Computed values

1. Ni2Pt2V in C2/c: DFT-r2SCAN modulus of the V atomic spin moment with SO coupling 0.00 μB
2. ZnMnAlS4 in Imma: DFT-HSE06 calculated band-gap energy 0.0 eV
3. ordered Ba0.5Sr0.5ZnGe in P-3m1: DFT-r2SCAN elastic tensor component C11 114 GPa, elastic tensor component C12 19.8 GPa, elastic tensor component C13 26.5 GPa, elastic tensor component C33 71.4 GPa, elastic tensor component C44 33.8 GPa, elastic tensor component C14 3.3 GPa
4. La2MgGa in Cmcm: DFT-r2SCAN number of 4p electrons per gallium atom in filled states 2.4, occupied Ga 4p band centre relative to EF -1.55 eV
5. Co2IrSc5 in I4/mcm: DFT-r2SCAN shear modulus μ 23.8 GPa, elastic modulus 66.0 GPa, Poisson's coefficient ν 0.39, density 6.03 g cm⁻³, hydrostatic bulk modulus 97.4 GPa, AU 0.06
6. Ni2ScZn4 in I4/mmm: DFT-r2SCAN number of 3d electrons per scandium atom in filled states 2.3, occupied Sc 3d band centre relative to EF -2.13 eV, number of 3d electrons per nickel atom in filled states 9.0, occupied Ni 3d band centre relative to EF -1.68 eV, number of 3d electrons per zinc atom in filled states 9.9, occupied Zn 3d band centre relative to EF -7.50 eV
7. I3LiY in P2_1/m: r²SCAN+rVV10 average electron effective mass 1.30 mₑ
8. Ag3AlLa2Zn4 in P-4m2: DFT-r2SCAN Drude plasma energy ħΩ_p 4.26 eV, √⟨v_F²⟩ 4.59 ×10⁵ m/s, ρλ 13.2 ×10⁻¹⁶ Ω m², minimum plasma frequency 3.04 eV, largest principal value of ωp 4.76 eV, resistivity scaling figure of merit ρλ for the best axis 10.6 ×10⁻¹⁶ Ω m²
9. BaSn2Bi in Cmcm: r²SCAN+rVV10 EFG tensor eigenvalue Vzz for Bi -60.2 ×10²¹ V/m², ηQ(Bi) 0.99, magnitude of CQ(Bi) 614 MHz, highest pure quadrupole resonance frequency of bismuth 93.8 MHz
10. O8RaRe2 in P-3m1: r²SCAN+rVV10 average volume of radium atoms by Bader partitioning 31.1 Å³, average volume of rhenium atoms by Bader partitioning 11.4 Å³, average volume of oxygen atoms by Bader partitioning 18.2 Å³
11. Tl3TaSe3S in R3m: r²SCAN+rVV10 shifted to the HSE06 gap long-wavelength refractive index 2.73, ε∞ 7.47, refractive index at 589 nm 3.03, birefringence Δn at long wavelengths 0.014, refractive-index anisotropy at 589 nm 0.015, energy at which direct absorption first reaches 1 per micrometre 2.84 eV
12. FeHf2 in Fd-3m: DFT-r2SCAN shear modulus μ 54.2 GPa, elastic modulus 142 GPa, Poisson's coefficient ν 0.31, density 12.5 g cm⁻³, hydrostatic bulk modulus 122 GPa, AU 0.00
13. GeSeTe3Zr in Cmc2_1: DFT-HSE06 calculated band-gap energy 0.9 eV
14. K4Np3Se8Y in R-3m: r²SCAN+rVV10 EFG tensor eigenvalue Vzz for Y 0.96 ×10²¹ V/m², ηQ(Y) 0.00
15. CoFeF4 in P21/c: r²SCAN+U energy above the convex hull 1 meV per atom, density 4.42 g cm⁻³
16. O7P2Sn in P-1: DFT-r2SCAN electronic band gap at the r2SCAN level without SOC 5.08 eV
17. AgCl8K2U in P2/m: DFT-HSE06 calculated band-gap energy 2.0 eV
18. BiScSe3 in R3m: r²SCAN+rVV10 average electron effective mass 0.83 mₑ
19. RhCuZn2 in Fm-3m: DFT-r2SCAN bare intraband plasma frequency ħω_p 7.17 eV, lowest bulk plasmon energy 13.62 eV, LSPR quality factor −ε′/ε″ (λ = 633 nm) 0.65, αs (opaque sample) 32 %, luminous transmittance of a 10 nm thick film 37 %, average interband ε₂ between 800 and 2500 nm 15
20. CsCuF5Ni in Imma: r²SCAN+U enthalpy of formation -2.3 eV/atom
21. As4RhSi4 in P1: DFT-r2SCAN number of 4d electrons per rhodium atom in filled states 8.3, occupied Rh 4d band centre relative to EF -4.00 eV, number of 3p electrons per silicon atom in filled states 2.5, number of 4s electrons per arsenic atom in filled states 1.6, occupied As 4s band centre relative to EF -12.37 eV, number of 4p electrons per arsenic atom in filled states 3.5
22. Au9Ca2Pd3 in C222: DFT-r2SCAN average Ca Bader charge 1.49 e, average Pd Bader charge -0.01 e, average Au Bader charge -0.33 e
23. Cu2Na2Te4Ti in C2/m: r²SCAN+rVV10 number of 3d electrons per copper atom in filled states 9.8, occupied Cu 3d band centre relative to EF -2.79 eV, number of 3d electrons per titanium atom in filled states 2.7, occupied Ti 3d band centre relative to EF -2.49 eV, number of 5s electrons per tellurium atom in filled states 1.8, occupied Te 5s band centre relative to EF -11.60 eV
24. Cl2F4PbRb2 in I4/mmm: r²SCAN+rVV10 effective mass of conduction electrons within the a–b plane 1.2 mₑ, electron effective mass along the c axis 0.66 mₑ